Calculated properties

Crystal & Symmetry & Method & Result \\
\hline
Ti2Ir2In & P4/mbm & r²SCAN & Fermi-level DOS projected onto Ti 3d orbitals (per eV per Ti atom) 0.90; Fermi-level DOS projected onto Ir 5d orbitals (per eV per Ir atom) 0.30; Fermi-level DOS projected onto In 5s orbitals (per eV per In atom) 0.041; Fermi-level DOS projected onto In 5p orbitals (per eV per In atom) 0.48 \\
Sc$_{2}$Rh$_{3}$Ir$_{3}$B$_{4}$ & #10 & r²SCAN & Fermi-level DOS projected onto Sc 3d orbitals (per eV per Sc atom) 0.45; Fermi-level DOS projected onto Rh 4d orbitals (per eV per Rh atom) 0.39; Fermi-level DOS projected onto Ir 5d orbitals (per eV per Ir atom) 0.15; Fermi-level DOS projected onto B 2p orbitals (per eV per B atom) 0.13 \\
YRuGa$_{3}$ & #221 & r²SCAN & Fermi-level DOS projected onto Y 4d orbitals (per eV per Y atom) 0.34; Fermi-level DOS projected onto Ru 4d orbitals (per eV per Ru atom) 0.64; Fermi-level DOS projected onto Ga 4s orbitals (per eV per Ga atom) 0.038; Fermi-level DOS projected onto Ga 4p orbitals (per eV per Ga atom) 0.18 \\
NbVPd & #2 & r²SCAN & Fermi-level DOS projected onto Nb 4d orbitals (per eV per Nb atom) 0.76; Fermi-level DOS projected onto V 3d orbitals (per eV per V atom) 1.16; Fermi-level DOS projected onto Pd 4d orbitals (per eV per Pd atom) 0.30 \\